Computed values

With DFT-PBEsol, we obtain for Ca3NiO4 (R-3c) an E_form of -2.4 eV/atom.
Calculations on Pd8Al (I4/mmm) (at 1.5 GPa) with DFT-PBEsol yield a calculated band-gap energy of 0.0 eV.